Computed values

- BaAg2S2 (P-3m1), element: Ag, temperature: 600, vacancies: 4: PET-MAD corrected by r2SCAN+rVV10, by classical dynamics log10 of Ag's tracer diffusion coefficient (or its upper limit) at 600 K with 4% of its sites empty, in dynamics under a potential corrected by DFT -5.69 cm²/s, log10 of Ag's ionic conductivity (or its upper limit) at 600 K with 4% of its sites empty, in dynamics under a potential corrected by DFT -0.64 S/cm, activation energy of Ag's diffusion with 4% of its sites empty, in dynamics under a potential corrected by DFT 0.26 eV